Simulation summary

compound; symmetry; system; functional; elastic shear modulus [GPa]; Young's modulus E [GPa]
tetragonal GaMn2Mg; I4/mmm; -; r2SCAN; 41; 104
orthorhombic K3OsTa2O12B2; Ima2; -; r2SCAN; 67; 177
Pd6Hg9ZnTe2; P-4m2; -; r²SCAN+rVV10; 21.2; 59
rhombohedral Bi2PoTeSe; R-3m; -; r²SCAN+rVV10; 19; 47
trigonal SiB2CS2; P3m1; -; r2SCAN; 44; 105
Fe3AsO6; Cm; -; r²SCAN+U; 22; 58
triclinic monocalcium ferrite (CaFe2O4); P1; -; r2SCAN; 38; 100
tetragonal Ru2LaAs2; I4/mmm; -; r2SCAN; 56; 144
rhombohedral WMn2ZnO6; R3; -; r²SCAN+U+rVV10; 58; 154
YTi7O12; C2/c; -; r²SCAN+U; 62; 167
monoclinic VMgO2; P2/c; -; r2SCAN; 118; 290
Mo3Mn; P4/mmm; -; r2SCAN; 84; 219
PaRu3B; Pm-3m; -; r2SCAN; 118; 305
monoclinic TcMnF6; P2/c; -; r2SCAN; 22; 50
hexagonal ordered Sr0.5Ca0.5AuAs; P6_3/mmc; -; r2SCAN; 33; 85
monoclinic Hf4Mn3Li8O15; Cm; -; r²SCAN+U; 42; 111
KBa5Ni6O18; P-62m; -; r2SCAN; 28; 76
tetragonal Hg2IF; P-42_1m; -; r²SCAN+rVV10; 5; 13
hexagonal VTi3N4; P6_3/mmc; spin-paired calculation; r2SCAN; 170; 429
hexagonal Co7TiSc11B16; P6/mmm; -; r2SCAN; 85; 217
rhombohedral nickel(II) tellurite (NiTeO3); R-3; -; r²SCAN+U; 20; 49
cubic PdPbSe; P2_13; -; r2SCAN; 28; 75
MgBe2P2; P-4m2; -; r2SCAN; 38.1; 98.6
TlFeTe2; P21/c; -; r²SCAN+rVV10; 7; 18
tetragonal Ga3Zn2Cu3S8; P-4; -; r2SCAN; 38; 100
Y2ScBi2Te; P63/mmc; -; r2SCAN; 36; 89
hexagonal W2Fe4MgBa5KRbO19; P6_3mc; -; r2SCAN; 44; 114
Fe3Co2; R-3m; -; r2SCAN; 108; 272
rhombohedral CoBeS2; R3m; -; r2SCAN; 47; 119
tetragonal TiCrN; P4/nmm; -; r2SCAN; 158; 371
MnCo3; P4/mmm; -; r2SCAN; 110; 276
Mn3O2(SO4); R3; -; r²SCAN+U; 14; 38